EAM (force field) predicts that hexagonal close-packed Al (+0.8% uniaxial strain along [0001]) has an energy relative to the unstrained structure of 0.165 meV atom⁻¹ and a tension-positive uniaxial stress of 0.399 GPa.

PET-OMat-S+D3(BJ) (machine-learned potential) predicts that NbSeSH [No. 160] (-1.5% uniaxial strain along [11-20]) has an energy relative to the unstrained structure of 2.273 meV atom⁻¹ and a tension-positive uniaxial stress of -3.173 GPa.

r²SCAN gives SrPb2SnTe3S [No. 6] (+2% uniaxial strain along [100]) an energy relative to the unstrained structure of 1.250 meV atom⁻¹ and a tension-positive uniaxial stress of 0.604 GPa.

rev-vdW-DF2 predicts that Ge7Si [No. 115] (+2% uniaxial strain along [100]) has an energy relative to the unstrained structure of 2.518 meV atom⁻¹ and a tension-positive uniaxial stress of 1.909 GPa.

GFN1-xTB (tight binding) gives Si5Ge6C [No. 156] (+0.75% uniaxial strain along [0001]) an energy relative to the unstrained structure of 0.491 meV atom⁻¹ and a tension-positive uniaxial stress of 0.967 GPa.

MS-B86bl gives Cd3CaO4 [No. 65] (+1% biaxial strain in the (001) plane) an energy relative to the unstrained structure of 1.568 meV atom⁻¹ and an average in-plane stress (tensile positive) of 1.913 GPa.

PET-MAD-S 1.6 (machine-learned potential) predicts that Pt3AgCu4 [No. 25] (-3% uniaxial strain along [010]) has an energy relative to the unstrained structure of 2.877 meV atom⁻¹ and a tension-positive uniaxial stress of -2.058 GPa.

EAM (force field) gives AgCo4 [I4/m] (-1.5% biaxial strain in the (001) plane) an energy relative to the unstrained structure of 1.716 meV atom⁻¹ and an average in-plane stress (tensile positive) of -1.532 GPa.